Calculated properties

Within PW91, KMgAs (P4/nmm) (+1.5% biaxial strain in the (100) plane) is found to have a calculated minimum direct band gap of 1.024 eV.

Na2TeO (P31m) was studied in DFT (LDA) (remark: doubtful: it includes the strain energy of another functional's geometry), where its formation enthalpy equals -1.01 eV/atom.

K2NaGaAs2 (Ibam) was studied in DFT-PBEsol (remark: doubtful), where its low-frequency dielectric constant equals 13.7.

GeSi3O8 (R3m) was studied in rSCAN, where its calculated band-gap energy equals 5.54 eV.

MgZnF4 (I4_1/amd) was studied in GLLB-SC, where its calculated minimum direct band gap equals 8.009 eV.

A sheet of WReS4 (-1% uniaxial strain along a shortest lattice vector) was studied in DFT (r2SCAN), where its WF equals 4.26 eV.

Within PBEsol+U, GeSiO4 (Cmmm) is found to have an orientationally averaged effective hole mass (harmonic average) of 1.263 m_0.

SrIn2SbP (P6_3mc) (uniaxially strained by +0.5% along [0001]) was studied in PBE0@PBE (remark: doubtful: the step to a band edge, which was taken from another method's bands, may not hold here), where its calculated band-gap energy equals 0.48 eV.

Within PET-OMat-S (machine-learned potential), cubic rhodium silicide (P2_13) is found to have an aggregate compressional wave velocity V_P of 6.241 km s⁻¹, a transverse wave speed c_T in a polycrystalline solid of 3.161 km s⁻¹ and an elastic Debye temperature θ_D of 447.3 K.

Within PBE+D3(BJ), VSnS3Se (P3m1) ([11-20]–[1-100] shear strain: +1.2%) is found to have a net magnetic moment μ of 0.17 Bohr magnetons per atom.

WTiO4 (Cmmm) (biaxially strained by +2% in the (010) plane) was studied in PET-OMat-S (machine-learned potential) (remark: doubtful: it relaxed to a cell whose proportions differ from the given one's by over 8%), where its energy difference ΔE with respect to the unstrained lattice equals 13.18 meV/atom and its avg. in-plane stress (+ = tension) equals 8.759 GPa.

Ta3CP2 (R32) was studied in DFT (r2SCAN), where its calculated band-gap energy equals 0.00 eV.